Ag2AuTlTiS4 [P-42m] was studied in vdW-DF-cx (remark: doubtful: the cell and its end members may not have kept one structure), where its enthalpy of mixing ΔH_mix from the P-43m end members Ag3TlTiS4 and Au3TlTiS4 equals 0.280 meV per atom.